Computed values

Mo3Si (space group Pm-3n), Br trapped at a vacancy of Si, Br next to 12 Mo, including the vacancy's formation, Br taken from Br2 gas, removed Si referred to the pure element / r2SCAN+rVV10 on rescaled r2SCAN geometries (remark: not checked against measurements) / solution energy (without zero-point energy): 5.42 eV / solution energy (with zero-point energy from r2SCAN): 5.43 eV
gas-phase dissociative ionization e⁻ + VHEt3 → VEt3⁺ (rearranged) + H + 2 e⁻ / B2GP-PLYP-D3(BJ)//ωB97X-D3(BJ) (remark: not checked against measurements; spin-contaminated) / thermochemical threshold energy at 0 K: 8.37 eV
a parallel bilayer of MoSi2N4 midway between AbBcBbA BcCaCcB and AbBcBbA CaAbAaC stacking, at +4% biaxial strain, sites lettered from the bottom, anions in capitals / r2SCAN+rVV10 (remark: not checked against measurements) / energy relative to AbBcBbA BcCaCcB stacking: 17.11 meV per unit cell / interlayer spacing between the facing atomic planes: 3.072 Å
Ni atom inserted into amorphous Y$_2$O$_3$, for q = 0, averaged over cells with only the lowest-energy site of each counted / r2SCAN+rVV10 on r2SCAN geometries (remark: not checked against measurements; a learned potential made the glass; the glass settled further in some cells) / solution energy (against bulk Ni): 1.26 eV / solution energy (against a free Ni atom): -3.58 eV
fluorinated monoclinic HfO$_2$(001) surface with 7.6 bridging F atoms per nm², C atom (bonded to 3 H and N; one of 4 alike) of intact adsorbed SiMe2(NMe2)2, surface coverage 0.95 nm⁻² / r2SCAN+rVV10 (remark: one of several forms of this termination; the surface is metastable, as it has a lower form) / shortest bond length C-H: 1.09 Å / longest bond length C-H: 1.10 Å / bond length C-N: 1.45 Å / height above the adsorbate-free surface's top heavy atom: 2.7 Å
short-circuited MoN(0001)/Pca2_1-Hf$_{0.5}$Zr$_{0.5}$O$_2$(001)/MoN(0001) heterostructure with each electrode terminated by its Mo plane, t$_{FE}$ = 8 cation layers, ordered alloy, MoN (NiAs type) strained to match the FE, single domain, abrupt electrode/FE interfaces, P = 0 for cubic fluorite / TASK on r2SCAN+rVV10 geometries (remark: the same calculation in r2SCAN+rVV10 missed its lab check; the electrode is strained by up to 8.1%; includes any change in the interface's bonding) / change in the electron barrier on polarization switching (pointing away from the electrode minus toward it): -1.02 eV
2H-WSe$_2$, pair made of Se-site Cl and H at an interstitial site, 2H structure with measured lattice constants, Cs-symmetric defect in charge state -1 / DFT (PBEsol) / mean distance from H to 2 W neighbours (for the defect's H): 1.832 Å
gas-phase reaction of Al(CH$_3$CH(CH$_3$)O)(CH$_3$)(NH$_2$) with NH$_3$ to form Al(CH$_3$CH(CH$_3$)O)(NH$_2$)$_2$ and CH$_4$ / PBE0-D3(BJ)//ωB97X-D3(BJ) (remark: the same calculation in ωB97M-V missed its lab check on activation energies) / activation enthalpy at 298 K (from separated reactants, singlet path): 25.5 kJ/mol
short-circuited TiN(111)/Pca2_1-Hf$_{0.5}$Zr$_{0.5}$O$_2$(001)/TiN(111) heterostructure with each electrode terminated by its Ti plane, thickness 8 cation planes, ordered alloy, rock-salt TiN strained to the film's in-plane lattice, abrupt single-domain, P relative to the cubic fluorite reference, top interface reduced by 1/6 O per outermost cation, P oriented away from the top interface / TASK on r2SCAN+rVV10 geometries (remark: not checked against measurements; the film became distorted at an interface) / out-of-plane electric field in the film (negative if it opposes the polarization): -3.5 MV/cm
cubic Y2O3 (space group Ia-3), N on O's site next to N on O's site, in its lowest form at each charge / HSE06 hybrid DFT (remark: the supercell may bias an open shell's anisotropy; not checked against measurements) / transition level above the valence band top at a hydrostatic volume change of -1.5% (+3/+2): 1.535 eV / transition level above the valence band top at a hydrostatic volume change of +1.5% (+3/+2): 1.696 eV / transition level above the valence band top at -2% biaxial strain in the (001) plane in the most favourable orientation (+3/+2): 1.440 eV / transition level above the valence band top at +2% biaxial strain in the (001) plane in the most favourable orientation (+3/+2): 1.662 eV / transition level above the valence band top at -1% strain under uniaxial stress along [110] in the most favourable orientation (+3/+2): 1.575 eV / transition level above the valence band top at +1% strain under uniaxial stress along [110] in the most favourable orientation (+3/+2): 1.631 eV
Ge(100)-(2×1), with one I on each dimer atom, etch step (*Ge)2(*GeI)GeI + I2(g) → (*Ge)(*GeI)GeI2 + *GeI (I2 breaking the Ge-Ge back bond), 1.28 nm² cell / r2SCAN+rVV10 (remark: the saddle may be that of another motion) / zero-point correction to the activation barrier (from the adsorbed state): 0.00 eV / zero-point correction to the transition-state energy (relative to the separated reactants): 0.00 eV
gaseous Mo(NMe2)4, name: tetrakis(dimethylamido)molybdenum / G0W0@ωB97X-D3(BJ)//ωB97X-D3(BJ) (remark: not checked against measurements) / binding energy of occupied level 7 (counted from the highest, with levels of like energy grouped): 12.7 eV / binding energy of occupied level 8 (counted from the highest, with levels of like energy grouped): 13.5 eV / binding energy of occupied level 9 (counted from the highest, with levels of like energy grouped): 14.6 eV / binding energy of occupied level 10 (counted from the highest, with levels of like energy grouped): 14.9 eV / binding energy of occupied level 11 (counted from the highest, with levels of like energy grouped): 15.0 eV / binding energy of occupied level 12 (counted from the highest, with levels of like energy grouped): 15.2 eV
Au_2 cluster on the clean NiAl(110) surface, no reaction with the surface / RPBE (remark: the same calculation in r2SCAN+rVV10 missed its lab check) / energy of the heaped or upright form less the flat-lying form: 1.03 eV
amorphous Ga-Zn mixed oxide with a molar Ga-to-Zn ratio of 2:1, Ga atom (bonded to 4 O; 3.98 Å from the defect) at an O vacancy (charge +2; the missing O was bonded to 2 Ga and 2 Zn; nearest metals Ga at 2.1 Å, Ga at 2.3 Å, Zn at 2.4 Å, Zn at 2.7 Å and Ga at 3.6 Å) / HSE06 on r2SCAN geometries (remark: such values missed their lab check; a learned potential made the glass; the sign means little, as η is near 1) / quadrupole coupling C_Q of ⁷¹Ga: 18.3 MHz
amorphous SiO2 with 2.1 OSiMe3 and 2.1 OH per nm², O atom (in C3H6O2; bonded to H and C; donating an H bond to O) of reacted EtCOOH (turned into C4H9O2 (with CH3 from the slab, on Si)), coverage 0.69 per nm² / r2SCAN ΔSCF on r2SCAN+rVV10 geometries (remark: not checked against measurements; one small patch, and a learned potential made the glass; the surface is metastable, as it has a lower form; other products may be lower) / core-level O 1s binding-energy shift (relative to O bonded to H and C in gaseous EtCOOH): -2.66 eV / initial-state part of the O 1s shift (relative to O bonded to H and C in gaseous EtCOOH): -1.49 eV / final-state (screening) part of the O 1s shift (relative to O bonded to H and C in gaseous EtCOOH): -1.17 eV
amorphous In-Ga-Zn-O (In:Ga:Zn = 1:3:6), H atom (of a hydroxyl; nearest O at 0.988 and 1.68 Å; its O has Zn at 1.94 Å (which has 5 O), In at 2.19 Å (4 O), Ga at 2.32 Å (5 O)) at interstitial H (charge -1; as a hydroxyl; nearest metals Zn at 2.4 Å, Zn at 2.4 Å, Ga at 2.6 Å, In at 2.7 Å and Ga at 3.0 Å) / r2SCAN meta-GGA (remark: such values missed their lab check, which had only other elements; a learned potential made the glass; metals trap two of the electrons, and in HSE06 such forms are almost never as stable as charge +1; includes a lasting rearrangement of the glass) / quadrupole coupling C_Q of ²H: 0.215 MHz / field-gradient asymmetry η: 0.04